First-principles data

HSE06 run on Zn2SiO4-III (Pnma) finished: computed band gap = 4.7 eV; vs measured: Zn2SiO4 (willemite, R-3): band gap = 5.4 eV